We ran DD-PBE0 on HSE06 geometries on a nearest-neighbor P_Si–P_Si pair in beta-Si3N4 (charge -1, spin 1/2, about C1 symmetry, nucleus: N with 2 Si at 1.73 Å and 1 P at 1.76 Å, 1.76 Å from the atom with the most spin) (remark: this charge is never the stable one) and found that its isotropic ¹⁴N hyperfine coupling a is 0.91 MHz, its axial ¹⁴N hyperfine coupling b (A∥ = a + 2b) is 2.55 MHz, its quadrupole coupling eQVzz/h of ¹⁴N is -2.90 MHz and its net spin on the atom (in its Voronoi cell) is 0.056 electrons.
We ran DD-PBE0 on HSE06 geometries on the v_Ga defect in GaN (charge -2, spin 1/2, about Cs symmetry, nucleus: N with 3 Ga at 1.92 to 1.93 Å, with the most spin) and found that its isotropic ¹⁴N hyperfine coupling a is 34.9 MHz, its axial ¹⁴N hyperfine coupling b (A∥ = a + 2b) is 37.6 MHz, its quadrupole coupling eQVzz/h of ¹⁴N is 3.89 MHz and its net spin on the atom (in its Voronoi cell) is 0.818 electrons.